Compound  Space group  Case  Functional  Remark  Result  measured
Ni2O3  No. 167  -  r2SCAN+U  -  volumetric mass density 6.03 g cm⁻³; energy above the lowest-energy combination of other phases 56 meV atom⁻¹; total density of states (TDOS) at EF 0.30 per eV per atom  Ni2O3 (phase not stated): density 4.8 g/cm³
Nb8Rh  No. 139  -  r²SCAN  -  Wulff shape elongation 1.03; flatness of the Wulff polyhedron 1; dominant facet family's share of the equilibrium crystal shape (ECS) area 36.8 %; surface energy weighted by Wulff facet area fractions 2.41 J/m2; energy of formation for a particle 5 nanometres in size 0.174 eV/atom; ECS sphericity 0.95  -
Zr3Ge  No. 86  (120) slab  r2SCAN+rVV10  -  work function φ 3.73 eV  -
MoCrC  No. 14  treated as non-magnetic  r²SCAN  -  bulk modulus K 294 GPa  -
double perovskite Ba2MnMoO6  -  (111) slab  r2SCAN+U  -  E_surf 1.02 J/m2  -
PtTe5  No. 10  (001) slab  r2SCAN+rVV10  -  E_surf 0.25 J/m2  -
V2RuN  No. 194  -  r²SCAN  -  modulus of rigidity 143 GPa; modulus of elasticity in tension 368 GPa  -
Mn3FeS6  R-3  -  r2SCAN+rVV10  -  bulk modulus K 58 GPa  -
Ni7PdSi8  No. 2  interstitial cobalt atom (Co_i)  r²SCAN  with one Ni atom pushed out of its site, with the framework broken  binding energy for single-Co insertion -0.47 eV  -
Sr16AgNi15O48  P1  -  r2SCAN+U  -  modulus of rigidity 48 GPa; modulus of elasticity in tension 124 GPa  -
ZrPt8  No. 139  -  r2SCAN+rVV10  -  modulus of rigidity 90 GPa; modulus of elasticity in tension 244 GPa  -
Gd8Lu7IrO24  No. 2  -  HSE06  -  calculated energy gap 4.07 eV  -
CdZn4TeSe4  No. 119  -  r2SCAN+rVV10  -  Wulff shape elongation 1; flatness of the Wulff polyhedron 1.02; dominant facet family's share of the equilibrium crystal shape (ECS) area 68 %; surface energy weighted by Wulff facet area fractions 0.49 J/m2; energy of formation for a particle 5 nanometres in size -0.631 eV/atom; ECS sphericity 0.91  -
Zn2GaO2N  No. 36  -  HSE06  -  calculated energy gap 2.41 eV  -
LaZrPt  No. 129  neutral zirconium vacancy defect (Vac_Zr)  r2SCAN with the RPA's correction  -  RPA-corrected zirconium vacancy formation energy 2.67 eV  -
CuGeSiP3  No. 8  -  r2SCAN+rVV10  -  heat of formation -0.20 eV/atom  -